Crystal	Symmetry	Case	Method	Remark	Result	lab value
orthorhombic TiPtNiAl<sub>3</sub>	Amm2	(010) slab, 7.8 Å thin film	PET-OMat-S (machine-learned potential)	-	surface energy 1.56 J/m²	-
monoclinic Al<sub>4</sub>As<sub>2</sub>PSb	Pm	-	PET-MAD-S 1.6 (machine-learned potential)	-	energy of formation -0.51 eV per atom	-
tetragonal LaNi<sub>2</sub>SiGe	I4mm	(110) slab, 8.2 Å thin film	DFT (LDA)	-	density of states within about 0.2 eV of the Fermi level 0.678 states/eV per atom	-
tetragonal Th<sub>2</sub>Cu	I4/mcm	-	PET-OMat-S (machine-learned potential)	without LO-TO splitting	top optical phonon 132 cm⁻¹	-
monoclinic HfVTe<sub>4</sub>	P2/m	-	DFT (LDA)	doubtful: it includes the strain energy of another functional's geometry	energy of formation -0.53 eV per atom	-
triclinic ordered Si<sub>0.5</sub>Ge<sub>0.5</sub>	P1	neutral point defect Ge<sub>Si</sub> (site 6 of 6), 48-site supercell, μ_Ge at the Ge-rich limit	PET-OMAD-S (machine-learned potential)	-	defect formation energy 0.04 eV	-
rock-salt lead monotelluride	-	neutral point defect O<sub>i</sub>, 32-atom supercell	PBE0	-	theoretical widest gap near the Fermi level 1.834 eV; theoretical gap between filled and empty levels 1.834 eV	undoped PbTe (NaCl type, Fm-3m): band gap = 0.29 eV (at L)
orthorhombic Co<sub>2</sub>PtTiAl<sub>4</sub>	Amm2	-	DFT-PBE	-	volume 13.6 Å³ per atom	-